DFT-r2SCAN gives Cs₂ZrBr₃I₃ (R3m) (biaxially strained by +1% in the (0001) plane) (remark: doubtful) an average electron effective mass of 1.59 m0.

PBE+D3(BJ) gives ordered SnS₀.₄Se₁.₆ (P-3m1) an average electron effective mass of 0.29 m0.

DFT-PBEsol gives alpha-bismuth triborate (C2) (biaxially strained by +1.5% in the (100) plane) an average electron effective mass of 0.97 m0.

DFT-r2SCAN predicts that WMoSTe3 (P3m1) has an average electron effective mass of 0.78 m0.

SCAN predicts that ordered In₀.₂₅Ga₀.₂₅Al₀.₅Sb (Cm) has an average electron effective mass of 0.05 m0.

r2SCAN+D3(BJ) predicts that a nanosheet of WSeTe (biaxially strained in plane by -1%) (remark: doubtful) has an average electron effective mass of 0.53 m0.

PBE+D3(BJ) gives Hf₂TiSnS₈ (Cm) an average electron effective mass of 0.52 m0.

DFT-PBE gives ScGa₂AlO₆ (Cm) (+1.5% equibiaxial strain in (100), other strain components zero) an average electron effective mass of 0.34 m0.